compound & space group & system & functional & result & measured \\
\hline
NaVTcO5 & C2/c & - & DFT (r2SCAN) & calculated density 4.11 g/cm3; decomposition energy ΔEd (compound minus competing phases) 5 meV per atom; crystal binding energy relative to isolated atoms 5.46 eV per atom & - \\
Cs2TlCrF6 & No. 225 & - & DFT-PBE & calculated density 5.20 g/cm3; decomposition energy ΔEd (compound minus competing phases) -23 meV per atom; crystal binding energy relative to isolated atoms 4.06 eV per atom & - \\
TaSbIF7 & No. 2 & no spin & r2SCAN+rVV10 & calculated density 5.02 g/cm3; crystal binding energy relative to isolated atoms 4.66 eV per atom & - \\
wurtzite MnO & P63mc & - & r2SCAN+U & calculated density 4.43 g/cm3 & MnO (cubic, Fm-3m): density 5.37 g/cm³ (298 K) \\
WMo3B2 & Fmm2 & - & DFT (r2SCAN) & calculated density 11.22 g/cm3; decomposition energy ΔEd (compound minus competing phases) 35 meV per atom; crystal binding energy relative to isolated atoms 6.52 eV per atom; DOS at EF 0.64 per eV per atom & - \\
LaHf4Zn8 & No. 191 & - & DFT-PBEsol & calculated density 10.07 g/cm3; DOS at EF 0.71 per eV per atom & - \\
K2Fe3O6 & No. 12 & - & r2SCAN+U & calculated density 3.90 g/cm3; decomposition energy ΔEd (compound minus competing phases) 77 meV per atom & - \\
Cs2U3Si2O13 & No. 166 & - & DFT (r2SCAN) & calculated density 6.01 g/cm3; crystal binding energy relative to isolated atoms 6.34 eV per atom & - \\
ilmenite-type manganese metastannate & - & - & r2SCAN+U & calculated density 6.08 g/cm3; decomposition energy ΔEd (compound minus competing phases) 2 meV per atom & - \\
KAgFe2Te4 & No. 3 & - & r2SCAN+rVV10 & calculated density 4.87 g/cm3; decomposition energy ΔEd (compound minus competing phases) 41 meV per atom; crystal binding energy relative to isolated atoms 3.31 eV per atom & - \\
Ba2ThHfO6 & No. 87 & - & DFT (r2SCAN) & calculated density 7.91 g/cm3; decomposition energy ΔEd (compound minus competing phases) 39 meV per atom; crystal binding energy relative to isolated atoms 6.96 eV per atom & - \\
Cs2PbCdTe4 & No. 121 & - & r2SCAN+rVV10 & calculated density 5.80 g/cm3; crystal binding energy relative to isolated atoms 2.75 eV per atom & - \\